When the gas-phase dissociation BH2(SiMe3)⁻ → BH(SiMe3) + H⁻ is calculated with ωB97M-V//ωB97X-D3(BJ) (remark: not checked against measurements), the dissociation energy at 0 K is 4.17 eV.
When the Cl⁻ + TaClBr₂ dissociation channel of isolated TaCl₂Br₂⁻ is calculated with ωB97M-V//ωB97X-D3(BJ) (remark: not checked against measurements; a ground state's spin is unsure), the dissociation energy at 0 K is 2.94 eV.
When the gas-phase dissociation ZnMe(NEtMe)⁻ → ZnMe⁻ + NEtMe is calculated with ωB97M-V//ωB97X-D3(BJ) (remark: not checked against measurements; the ion is at best metastable), the dissociation energy at 0 K is 1.80 eV.
We ran ωB97M-V//ωB97X-D3(BJ) on the gas-phase dissociation HfCl4(NHMe2)⁺ (in loosely held pieces) → HfCl3(NHMe2)⁺ + Cl (remark: not checked against measurements) and found that its dissociation energy at 0 K is 1.72 eV.
We ran ωB97M-V//ωB97X-D3(BJ) on the gas-phase dissociation NbEtF4⁺ → NbEtF3⁺ + F (remark: not checked against measurements) and found that its dissociation energy at 0 K is 3.32 eV.
When the reaction V(SH)₂⁺(g) → V(SH)⁺(g) + SH(g) is calculated with ωB97M-V//ωB97X-D3(BJ) (remark: not checked against measurements), the dissociation energy at 0 K is 2.32 eV.
We ran ωB97M-V//ωB97X-D3(BJ) on the gas-phase dissociation SnHEt3⁻ → SnHEt2⁻ + C2H5 (remark: not checked against measurements; the ion is at best metastable) and found that its dissociation energy at 0 K is 0.40 eV.
When the gas-phase fragmentation of precursor ion [Ge(NH₂)]⁻ to product ion [NH₂]⁻ by neutral loss of Ge is calculated with ωB97M-V//ωB97X-D3(BJ) (remark: not checked against measurements; an atom's spin-orbit lowering may be too small), the dissociation energy at 0 K is 3.11 eV.
We ran ωB97M-V//ωB97X-D3(BJ) on the Cl⁻ + ScCl₂(OH₂) dissociation channel of isolated ScCl₃(OH₂)⁻ (remark: not checked against measurements) and found that its dissociation energy at 0 K is 2.63 eV.
We ran ωB97M-V//ωB97X-D3(BJ) on the gas-phase dissociation Al(CF3)Cl⁺ (rearranged) → Al(CF3)⁺ + Cl (remark: not checked against measurements) and found that its dissociation energy at 0 K is 5.54 eV.
We ran ωB97M-V//ωB97X-D3(BJ) on the gas-phase dissociation RuI(CO)3⁺ → RuI(CO)2⁺ + CO (remark: not checked against measurements) and found that its dissociation energy at 0 K is 1.68 eV.
We ran ωB97M-V//ωB97X-D3(BJ) on the gas-phase dissociation GeMe(vinyl)⁻ → GeMe⁻ + C2H3 (remark: not checked against measurements) and found that its dissociation energy at 0 K is 3.17 eV.
We ran ωB97M-V//ωB97X-D3(BJ) on the gas-phase dissociation AlH2(SiMe3)⁻ → AlH(SiMe3) + H⁻ (remark: not checked against measurements) and found that its dissociation energy at 0 K is 3.31 eV.
When the gas-phase dissociation GeMe2Cl2⁺ → GeMeCl2⁺ + CH3 is calculated with ωB97M-V//ωB97X-D3(BJ) (remark: not checked against measurements), the dissociation energy at 0 K is 0.93 eV.
When the gas-phase dissociation GaH3(NH3)⁺ (in loosely held pieces) → GaH2(NH3)⁺ + H is calculated with ωB97M-V//ωB97X-D3(BJ) (remark: not checked against measurements), the dissociation energy at 0 K is 0.54 eV.
We ran ωB97M-V//ωB97X-D3(BJ) on the gas-phase dissociation AlOCl2⁻ → AlCl2 + O⁻ (remark: not checked against measurements) and found that its dissociation energy at 0 K is 6.73 eV.
We ran ωB97M-V//ωB97X-D3(BJ) on the gas-phase dissociation TiCl4(NCMe)⁻ (in loosely held pieces) → TiCl3(NCMe) + Cl⁻ (NCMe: acetonitrile) (remark: not checked against measurements) and found that its dissociation energy at 0 K is 2.48 eV.
We ran ωB97M-V//ωB97X-D3(BJ) on the gas-phase dissociation tBuNH2⁺ → CH3C(CH2)(CH3)NH2⁺ (rearranged) + H (parent molecule: tert-butylamine) (remark: not checked against measurements) and found that its dissociation energy at 0 K is 0.59 eV.
We ran ωB97M-V//ωB97X-D3(BJ) on the H⁻ + Ge(O)H dissociation channel of isolated Ge(O)H₂⁻ (remark: not checked against measurements) and found that its dissociation energy at 0 K is 3.19 eV.
We ran ωB97M-V//ωB97X-D3(BJ) on the gas-phase dissociation TaMe4⁺ → TaMe3 + CH3⁺ (remark: not checked against measurements; a ground state's spin is unsure; spin-contaminated) and found that its dissociation energy at 0 K is 7.09 eV.
We ran ωB97M-V//ωB97X-D3(BJ) on the gas-phase dissociation ZrCl(OMe)2⁺ → ZrCl(OMe)⁺ + OCH3 (remark: not checked against measurements) and found that its dissociation energy at 0 K is 5.12 eV.
When the gas-phase dissociation SbHMe2⁺ → SbHMe + CH3⁺ is calculated with ωB97M-V//ωB97X-D3(BJ) (remark: not checked against measurements), the dissociation energy at 0 K is 3.97 eV.
When the reaction Pt(C₂H₄)(CO)₃⁺(g) → Pt(CO)₃⁺(g) + C₂H₄(g) is calculated with ωB97M-V//ωB97X-D3(BJ) (remark: not checked against measurements), the dissociation energy at 0 K is 1.03 eV.
We ran ωB97M-V//ωB97X-D3(BJ) on the gas-phase dissociation FeO2⁺ (rearranged) → FeO⁺ + O (remark: not checked against measurements; unsure, as CCSD(T) disagrees; spin-contaminated; lacks the spin-orbit correction) and found that its dissociation energy at 0 K is 3.13 eV.